compound  space group  functional  calculated widest gap near the Fermi level [eV]  calculated gap between filled and empty levels [eV]
ordered Sn0.1875Si0.8125  Pm  HSE06  0.465  0.465
Cs2AgIrCl6  Fm-3m  SCAN0  3.286  3.286